Formula & Symmetry & Case & Theory & Calculated max. energy gap near E$_F$ [eV] & Calculated HOMO-LUMO gap [eV] \\
\hline
Zn7S5Se2 & Imm2 & neutral Se vacancy, 28-atom cell & PBEsol & 1.659 & 1.659 \\